Calculated properties

Task: estimate the ωB97M-V//ωB97X-D3(BJ) result for the gas-phase dissociative electron attachment e⁻ + SiMe → Si + CH3⁻ (remark: not checked against measurements).
Answer: reaction threshold energy from thermochemistry at 0 K 2.98 eV

Task: estimate the ωB97M-V//ωB97X-D3(BJ) result for the gas-phase dissociation Ru(allyl)2(CO)2⁻ (rearranged) → Ru(allyl)(CO)2 + allyl⁻ (remark: not checked against measurements).
Answer: dissociation energy at 0 K 2.12 eV